HSE06 hybrid DFT run on InGaZnO4 (P2/m), Li–N complex (Li_Zn–N_O), cation-ordered structure, O site coordinated by 2 Ga + 2 Zn, average distance 2.03 Å, total magnetic moment 2 μB for q = +2 and 1 μB for q = +1, metastable configuration for q = +1 (remark: one charge is never the lowest (negative U); such values missed their lab check) finished: reorganisation energy λ for q = +2, starting at the q = +1 equilibrium geometry = 1.40 eV, mean number of phonons emitted (Huang–Rhys factor) on relaxing in charge state +2 from the charge +1 geometry = 57, effective phonon energy at charge +2, +2/+1 configuration coordinate = 21 meV, reorganisation energy λ for q = +1, starting at the q = +2 equilibrium geometry = 1.52 eV, mean number of phonons emitted (Huang–Rhys factor) on relaxing in charge state +1 from the charge +2 geometry = 47, effective phonon energy at charge +1, +2/+1 configuration coordinate = 29 meV
r2SCAN+rVV10//rev-vdW-DF2 run on reaction TiBr4* + H* → TiBr3* + HBr* on Al-terminated γ-TiAl(110) precovered with 8.8 H per nm², 1.37 nm² surface supercell (remark: the same calculation in rev-vdW-DF2 missed its lab check on clean surfaces' barriers; the energy of spin polarization is rev-vdW-DF2's; the layer rearranges into a higher form than its reference, and a lower one may exist; the path's real top is probably higher; only an estimate, as no saddle converged; the slab's lower magnetic state isn't used; the clean surface's value is doubtful) finished: transition-state destabilization relative to the clean surface, both energies referenced to the gas (positive = less stable) = 1.06 eV
r2SCAN+rVV10 run on a shorted capacitor of polar (Pca21) Hf0.5Zr0.5O2 (111) between Pt(111) electrodes, 6 cation planes thick, ordered alloy, fcc Pt strained to fit the film, abrupt single-domain model, polarization counted from cubic fluorite, with W in place of all the outermost cations and 1 O added for each outermost cation at its top interface, at the bottom electrode (remark: this method missed its lab check; an electrode reconstructed; sensitive to spin; includes any change in the interface's bonding) finished: ΔΦB for electrons (P away from electrode − P toward electrode) = -0.04 eV, eff. screening length = -0.007 angstrom
r2SCAN+rVV10 run on single tungsten adatom on tungsten (110) with iridium on a quarter of the top-layer lattice sites (remark: the added element's arrangement is assumed) finished: dTS(ad–W), shortest, lowest-barrier hop = 2.35 angstrom, adatom z coordinate at the saddle point of the easiest hop, with the clean surface's topmost atom at z = 0 = 1.83 angstrom, Bader charge at the saddle point of the lowest-barrier hop = -0.05 e, magnitude of the adatom's Hirshfeld magnetic moment (spin only) at the easiest hop's transition state = 0.00 μB
HSE06 at r2SCAN's lattice run on HfO2 (Pca21), N-on-O substitution (N_O), q = +3, 3-coordinate O site, point group C1 finished: average N–O bond length over 2 bonds to the defect N = 1.430 angstrom
r2SCAN+rVV10//rev-vdW-DF2 run on reaction Co(acac)2(g) + 1.269 Al(CH3)3(g) → Co(s) + 1.269 Al(acac)(CH3)2(g) + 0.6538 CHCCHCO(g) + 0.4038 CO2(g) + 1.904 CH4(g), acac: acetylacetonate (remark: this method missed its lab check, putting depositions too far uphill) finished: ΔE_elec of reaction = -1.18 eV, reaction free energy at 200 °C with each gas at 1 bar = -2.60 eV, reaction free energy at 300 °C with each gas at 1 bar = -2.87 eV, reaction free energy at 400 °C with each gas at 1 bar = -3.14 eV
r2SCAN meta-GGA run on CdTe, Bi-on-Cd substitution (Bi_Cd), charge +1, atom: Te with 3 Cd at 2.88 Å and 1 Bi at 3.02 Å, 3.0 Å from the defect finished: ground-state q_Bader(Te) = -0.57 e, change in Te Bader charge relative to the perfect crystal = 0.03 e
B3LYP-D4/C-PCM run on third transition state of the wet etch of Si by aqueous OH⁻, for cleavage of the Si-Si bond of the cluster Si(OH)3-SiH2F, 3 further explicit waters, etchant at 1 mol/L, associative path; at this point: H transfer finished: Si–Si(leaving group) distance = 4.034 angstrom, imaginary frequency magnitude = 1105 1/cm
r2SCAN+rVV10 run on amorphous Na2Si2O5, reaction Na-O + HF → Na-F + H-O of one molecule with one Na-O bond, lowest found in a search over such bonds (remark: this method missed its lab check on reaction energies; a learned potential made the glass; the search is unsure in glasses with a metal) finished: energy change on reaction, starting from the free gas and the gas-free glass (negative when favoured) = -2.04 eV
r2SCAN-D4//ωB97X-D3(BJ) run on gaseous TeCl(NEt2), name: chloro(diethylamido)tellurium (remark: not checked against measurements) finished: VIE = 7.87 eV, vertical electron affinity EA_v = 0.27 eV, adiabatic electron affinity EA_ad = 1.62 eV, VDE (anion) = 2.64 eV
HSE06 on r2SCAN geometries run on MgZnO2:Sb (space group Pmc2₁) with Sb substituting 6.25% of Mg, [Sb_Mg] = 1.3×10²¹ cm⁻³, ordered alloy, periodic neutral dopants, undoped r2SCAN lattice, site symmetry m, no SOC (remark: this method missed its lab check; another form is close in energy, and other methods may prefer it) finished: m_opt,a of the pristine host under rigid-band electron doping to the same carrier concentration = 0.480 m0, Drude optical mass parallel to b for the undoped host bands rigidly filled with the same number of conduction electrons = 0.496 m0, m*_opt ∥ c (undoped host, rigid bands, same n) = 0.488 m0
HSE06 hybrid DFT run on Si2CN4 (Aea2), W interstitial (W_i) (remark: a lower state may be missing; this method missed its lab check on levels) finished: 0–0 transition energy for electron capture starting from charge state +1 = 3.82 eV, E_rel (e⁻ capture at q = +1) = 1.32 eV, average phonon energy for electron capture in charge state +1 = 63 meV, lower bound on the Huang–Rhys factor S for electron capture in charge state +1 = 21.0, configuration-coordinate crossing-point barrier for electron capture by the +1 charge state = 1.19 eV, luminescence band maximum for radiative capture of an electron by the defect with charge +1 = 2.50 eV
HSE06 on r2SCAN geometries run on InAs (F-43m) at 6.25% Hg occupancy of the In site (1.1×10²¹ Hg atoms per cm³), periodic doping, neutral charge state, lattice vectors held at pristine r2SCAN+rVV10 values, SOC off (remark: this method missed its lab check) finished: theoretical doped-minus-undoped band gap difference using the host-like band edges = -0.123 eV
DD-PBE0 on HSE06 geometries run on rutile SnO2 (P42/mnm), Zn–Zn complex (Zn_Sn–Zn_Sn), charge -3, spin 1/2, about Cs symmetry, nucleus: Sn with 6 O at 2.00 to 2.08 Å, 4.66 Å from the atom with the most spin (remark: the isotropic part lacks core polarization) finished: isotropic component of the tin-119 hyperfine tensor = 26.8 MHz, anisotropic ¹¹⁹Sn hyperfine coupling constant b (A∥ = a + 2b) = 0.55 MHz
HSE06 on r2SCAN geometries run on amorphous gallium zinc oxide with an atomic Ga:Zn ratio of 5:1, O atom (bonded to 3 Ga at 1.89 to 1.92 Å) (the lower in coupling of 2 such), defect-free quenched configuration #5 (remark: such values missed their lab check; a learned potential made the glass) finished: oxygen-17 quadrupolar coupling C_Q = 4.54 MHz
DFT (PBEsol) run on surface Mo vacancy on C11b MoSi2(101) with Si termination, unreconstructed, termination with the lowest surface energy (remark: the same calculation in r2SCAN missed its lab check on pure metals' adatoms; its lowest form is Si vacancy plus Si on Mo's site; a lower path may exist; may depend on the cell's size; may not be converged with the cell's size; this ideal face wouldn't be stable in equilibrium) finished: migration barrier across [010] relative to the lowest metastable state on the path = 3.53 eV
PW6B95-D3(BJ)//ωB97X-D3(BJ) run on the gas-phase abstraction Hf(CH3O)4 + O → Hf(CH3O)3(HCHO) + OH (remark: the same calculation in ωB97M-V missed its lab check on transition metals' reaction enthalpies) finished: enthalpy of reaction at 298 K = -38.5 kJ/mol
r2SCAN+rVV10 run on α-cristobalite SiO2(101) with 4.9 single silanols per nm², band of the Ru-C stretch of CH bonded to two C and Ru (2 modes per cell) at the reacting site before the step O-Ru(EtCp)* + N2H4 → O-Ru(NHNH2)* + EtCpH (earlier: Ru(EtCp)(dmpd) binds at O-H and loses dmpd as Hdmpd; dmpd = 2,4-dimethylpentadienyl), 1.6 nm² cell (remark: such values missed their lab check in r2SCAN+rVV10; less sure, as it couples to atoms that were held) finished: mean harmonic wavenumber weighted by IR intensity = 445 1/cm, harmonic wavenumber after deuteration (H → D) = 417 1/cm
HSE06 hybrid DFT run on F_ad on free-standing ML 2H-WSe2 at 4% tensile biaxial strain (remark: not checked against measurements) finished: zero-charge defect formation energy, F2 gas reservoir = -0.47 eV
HSE06 on r2SCAN+rVV10 geometries run on Pca2_1 ZrO2 (100) slab in vacuum (6 cation layers), polar axis along c, 1 HCl adsorbed on each surface per 26 Å² cell (remark: not checked against measurements; the bare film is only metastable; sensitive to the arrangement of H) finished: IE shift vs. bare film (from bulk Ev, avg. of both faces) = 0.65 eV
rev-vdW-DF2//r2SCAN+rVV10 run on SiH(NMe2)3 adsorbed on bare GaAs(110), 0.74 intact molecules per nm² (remark: the same calculation in r2SCAN+rVV10 missed its lab check) finished: adsorption energy E_ads (negative = exothermic) = -0.76 eV
HSE06 hybrid DFT run on diamond cubic Si (Fd-3m), Rh on Si's site, neutral, 1 unpaired electron (remark: rough, as its electronic state depends on the k-points) finished: minimum principal value of the onsite force-constant tensor Φii of the rhodium atom = 13.1 eV/Å², on-site IFC of Rh (intermediate axis) = 13.1 eV/Å², on-site force constant of Rh along the stiffest direction = 16.2 eV/Å²
r2SCAN on HSE06 geometries run on cubic Y2O3 (Ia-3), Al on Y's site next to a vacancy of O, charge -1, spin 1/2, on the Y site with 6 O at a mean 2.28 Å, about C1 symmetry, nucleus: Y with 5 O at 2.24 to 2.36 Å, with the most spin finished: integrated spin magnetization in the atom's Voronoi volume = 0.221 electrons
HSE06 on r2SCAN geometries run on amorphous phase of In-Ga-Zn-O with 2:3:1 cation stoichiometry, O atom (bonded to 2 In and 2 Zn; 2.85 Å from the defect) at an O vacancy with one H 6.0 Å away (charge -1; as H on metal; the missing O was bonded to 1 In and 2 Ga; the metals nearest to the vacant site are In at 2.0 Å, Zn at 2.3 Å, Ga at 2.5 Å, Ga at 3.0 Å and In at 3.1 Å) (remark: such values missed their lab check; a learned potential made the glass; it may ionize in a larger cell; metals trap two of the electrons, and in HSE06 such forms are almost never as stable as charge +1) finished: oxygen-17 quadrupolar coupling C_Q = 0.79 MHz